Calculated properties

crystal & symmetry & measured & functional & result \\
\hline
AgAlBr$_{3}$Cl & P1 & - & r2SCAN+rVV10 shifted to the HSE06 gap & static refractive index n(0) 1.80; electronic contribution to the dielectric constant 3.22; RI at 589 nm 1.83; birefringence in the long-wavelength limit 0.031; refractive-index anisotropy at 589 nm 0.035; constringence 35 \\
K$_{5}$CmMo$_{4}$O$_{16}$ & P2/m & - & r2SCAN shifted to the HSE06 gap & static refractive index n(0) 1.84; electronic contribution to the dielectric constant 3.39; RI at 589 nm 1.88; birefringence in the long-wavelength limit 0.030; refractive-index anisotropy at 589 nm 0.031; constringence 35 \\
AgRbSSe$_{2}$Zr & P2$_{1}$/m & - & r2SCAN+rVV10 shifted to the HSE06 gap & static refractive index n(0) 2.63; electronic contribution to the dielectric constant 6.92; RI at 589 nm 3.08; birefringence in the long-wavelength limit 0.257; refractive-index anisotropy at 589 nm 0.591; direct absorption onset at α = 1 μm⁻¹ 2.05 eV \\
BHNa$_{2}$O$_{3}$ & Pnma & - & r2SCAN shifted to the HSE06 gap & static refractive index n(0) 1.51; electronic contribution to the dielectric constant 2.28; RI at 589 nm 1.52; birefringence in the long-wavelength limit 0.079; refractive-index anisotropy at 589 nm 0.082; constringence 67 \\
MgCr2HfS6 & R3 & - & r2SCAN shifted to the HSE06 gap & static refractive index n(0) 2.94; electronic contribution to the dielectric constant 8.65; RI at 589 nm 3.70; birefringence in the long-wavelength limit 0.074; refractive-index anisotropy at 589 nm 0.946; direct absorption onset at α = 1 μm⁻¹ 1.84 eV \\
CeK$_{2}$Na$_{2}$S$_{4}$ & C2/m & - & r2SCAN+rVV10 shifted to the HSE06 gap & static refractive index n(0) 2.02; electronic contribution to the dielectric constant 4.08; RI at 589 nm 2.20; birefringence in the long-wavelength limit 0.170; refractive-index anisotropy at 589 nm 0.259; direct absorption onset at α = 1 μm⁻¹ 2.53 eV \\
Fr2AgAlF6 & Fm-3m & - & r2SCAN shifted to the HSE06 gap & static refractive index n(0) 1.59; electronic contribution to the dielectric constant 2.53; RI at 589 nm 1.60; constringence 80; direct absorption onset at α = 1 μm⁻¹ 6.75 eV; calculated blueshift of the absorption onset from the bandgap 1.22 eV \\
Cl$_{6}$K$_{2}$NaTl & P2$_{1}$/c & - & r2SCAN+rVV10 shifted to the HSE06 gap & static refractive index n(0) 1.75; electronic contribution to the dielectric constant 3.08; RI at 589 nm 1.80; birefringence in the long-wavelength limit 0.003; refractive-index anisotropy at 589 nm 0.003; constringence 20 \\
Ca$_{2}$IrMnO$_{6}$ & P2$_{1}$/m & - & r2SCAN+U shifted to the HSE06 gap & static refractive index n(0) 3.20; electronic contribution to the dielectric constant 10.2; RI at 589 nm 2.34; birefringence in the long-wavelength limit 0.920; refractive-index anisotropy at 589 nm 1.467; direct absorption onset at α = 1 μm⁻¹ 1.25 eV \\
ClCr$_{3}$O$_{12}$Sr$_{5}$ & P6$_{3}$ & - & r2SCAN+U shifted to the HSE06 gap & static refractive index n(0) 1.90; electronic contribution to the dielectric constant 3.62; RI at 589 nm 1.98; birefringence in the long-wavelength limit 0.008; refractive-index anisotropy at 589 nm 0.012; direct absorption onset at α = 1 μm⁻¹ 2.31 eV \\
BBaCuSe$_{3}$ & C2/m & - & r2SCAN+rVV10 shifted to the HSE06 gap & static refractive index n(0) 2.53; electronic contribution to the dielectric constant 6.42; RI at 589 nm 2.71; birefringence in the long-wavelength limit 0.393; refractive-index anisotropy at 589 nm 0.429; direct absorption onset at α = 1 μm⁻¹ 1.61 eV \\
Cs4PbU3S12 & Im-3m & - & r2SCAN+rVV10 shifted to the HSE06 gap & static refractive index n(0) 3.09; electronic contribution to the dielectric constant 9.56; RI at 589 nm 2.89; direct absorption onset at α = 1 μm⁻¹ 1.28 eV; calculated blueshift of the absorption onset from the bandgap 0.00 eV; direct absorption onset at α = 10 μm⁻¹ 1.35 eV \\
ordered Sn$_{0.5}$Ge$_{0.5}$F$_{3}$ & C2/m & - & r2SCAN shifted to the HSE06 gap & static refractive index n(0) 1.66; electronic contribution to the dielectric constant 2.76; RI at 589 nm 1.69; birefringence in the long-wavelength limit 0.035; refractive-index anisotropy at 589 nm 0.036; constringence 36 \\
K3ScP2 & Ibam & - & r2SCAN+rVV10 shifted to the HSE06 gap & static refractive index n(0) 2.30; electronic contribution to the dielectric constant 5.30; RI at 589 nm 2.66; birefringence in the long-wavelength limit 0.144; refractive-index anisotropy at 589 nm 0.278; direct absorption onset at α = 1 μm⁻¹ 2.39 eV \\
B2 ClNa & - & ClNa (cubic, Fm-3m): electronic permittivity = 2.25; ClNa (rock salt, Fm-3m): refractive index = 1.54 (at 2000 nm) & r2SCAN shifted to the HSE06 gap & static refractive index n(0) 1.64; electronic contribution to the dielectric constant 2.71; RI at 589 nm 1.67; constringence 45; direct absorption onset at α = 1 μm⁻¹ 5.99 eV; calculated blueshift of the absorption onset from the bandgap 0.57 eV \\
AsCl$_{11}$ & P$\bar{1}$ & - & r2SCAN+rVV10 shifted to the HSE06 gap & static refractive index n(0) 2.18; electronic contribution to the dielectric constant 4.75; RI at 589 nm 2.36; birefringence in the long-wavelength limit 0.786; refractive-index anisotropy at 589 nm 1.004; direct absorption onset at α = 1 μm⁻¹ 2.62 eV \\